First-principles data

tetragonal Mg<sub>2</sub>Ni<sub>3</sub>Cd<sub>3</sub> (No. 123) by DFT (PBEsol) → shear modulus G 34 GPa, Young's modulus 91 GPa
triclinic Cs<sub>4</sub>Hf<sub>2</sub>OF<sub>12</sub> (No. 1) by r²SCAN+rVV10 → shear modulus G 11 GPa, Young's modulus 30 GPa
cubic Zn<sub>4</sub>B<sub>6</sub>O<sub>12</sub>S (No. 217) by DFT (r2SCAN) → shear modulus G 91 GPa, Young's modulus 235 GPa
Bi2MgCo2O8 (C2/m) by r²SCAN+U → shear modulus G 42 GPa, Young's modulus 113 GPa
rhombohedral LiScTi<sub>2</sub>O<sub>6</sub> (No. 146) by DFT (r2SCAN) → shear modulus G 80 GPa, Young's modulus 204 GPa
monoclinic NbSeBr<sub>3</sub> (No. 13) by r²SCAN+rVV10 → shear modulus G 6 GPa, Young's modulus 17 GPa
trigonal Hf<sub>2</sub>CO<sub>2</sub> (No. 164) by DFT (r2SCAN) → shear modulus G 124 GPa, Young's modulus 319 GPa
orthorhombic GeSi<sub>2</sub>N<sub>2</sub> (No. 36) by DFT (r2SCAN) → shear modulus G 87 GPa, Young's modulus 203 GPa
Hf3MoAl2 (P-3m1) by DFT (r2SCAN) → shear modulus G 70 GPa, Young's modulus 180 GPa
rhombohedral ordered Sr<sub>0.5</sub>Ca<sub>0.5</sub>O (No. 166) by DFT (r2SCAN) → shear modulus G 68 GPa, Young's modulus 167 GPa
monoclinic SrHf<sub>3</sub>S<sub>6</sub> (No. 12) by r²SCAN+rVV10 → shear modulus G 35 GPa, Young's modulus 87 GPa
monoclinic CaTi<sub>2</sub>SnO<sub>6</sub> (No. 11) by DFT (r2SCAN) → shear modulus G 76 GPa, Young's modulus 197 GPa
tetragonal RbBa<sub>2</sub>Bi<sub>2</sub>O<sub>7</sub> (No. 139) by DFT (r2SCAN) → shear modulus G 54 GPa, Young's modulus 137 GPa
tetragonal ScMg<sub>4</sub>Ag<sub>3</sub>In<sub>2</sub> (No. 123) by DFT (r2SCAN) → shear modulus G 30 GPa, Young's modulus 78 GPa
tetragonal ZrSn<sub>2</sub>O<sub>6</sub> (No. 136) by DFT (PBEsol) → shear modulus G 89 GPa, Young's modulus 232 GPa
trigonal DyScZn<sub>2</sub>Ga<sub>2</sub> (No. 156) by DFT (PBEsol) → shear modulus G 69 GPa, Young's modulus 165 GPa
Ti5Ta7C8 (R3m) by DFT (r2SCAN) → shear modulus G 178 GPa, Young's modulus 434 GPa
monoclinic V<sub>3</sub>N (No. 4) by DFT (r2SCAN) → shear modulus G 112 GPa, Young's modulus 292 GPa
orthorhombic CdZn<sub>3</sub>Sb<sub>2</sub>Te<sub>3</sub> (No. 17) by r²SCAN+rVV10 → shear modulus G 20 GPa, Young's modulus 52 GPa
Cu2GeO3 (P-1) by DFT (r2SCAN) → shear modulus G 28 GPa, Young's modulus 78 GPa
tetragonal ordered Ta<sub>0.5</sub>Nb<sub>0.5</sub>Zn<sub>2</sub>Ga (No. 123) by DFT (r2SCAN) → shear modulus G 90 GPa, Young's modulus 224 GPa
InAlTe2ICl (P3m1) by r²SCAN+rVV10 → shear modulus G 10 GPa, Young's modulus 27 GPa
orthorhombic ordered Ga<sub>0.5</sub>Al<sub>0.5</sub>N (No. 26) by r²SCAN+rVV10 → shear modulus G 122 GPa, Young's modulus 306 GPa
tetragonal MgBeGe<sub>2</sub>As<sub>4</sub> (No. 82) by DFT (r2SCAN) → shear modulus G 39 GPa, Young's modulus 99 GPa